{"compound": "amorphous HfO2 with 6.7 OH per nm²", "system": "reaction O-H* + HfCl4 → O-HfCl3* + HCl at a full inhibitor layer of pivalic acid (bound by tBuCOOH + OH* → C5H9O2* + H2O; 3.3 per nm²), 1.19 nm² cell", "method": "ωB97M-V//r2SCAN+rVV10", "remark": "not checked against measurements; one patch of a glass that a learned potential made; the inhibitors move aside, over an unknown barrier", "E(adsorbed products) − E(separated reactants) [eV]": -1.32, "overall reaction energy, separated reactants to separated products [eV]": -0.53}